oxygen vacancy with added NH near the interface of orthorhombic HfO2(100) on amorphous SiO2, orthorhombic HfO2 side, distance to interface 1 = 0.7 Å by hybrid DFT (HSE06) (remark: one site in one model; a metastable level; the passivant doesn't stay bonded at the defect; its depth differs with its charge; this method missed its lab check) → transition level above valence band of orthorhombic HfO2 (+4/+3) 2.24 eV, transition level above valence band of orthorhombic HfO2 (+3/+2) 1.94 eV, transition level above valence band of orthorhombic HfO2 (+2/+1) 2.81 eV
an O vacancy near the interface of orthorhombic HfO2(100) on amorphous Al2O3, 0.1 Å into the amorphous Al2O3 from interface 2, at a site bonded to 2 Al + 2 Hf by HISS (remark: one site in one model; a metastable level in HSE06; the same calculation in HSE06 missed its lab check) → transition level above valence band of orthorhombic HfO2 (+1/0) 4.82 eV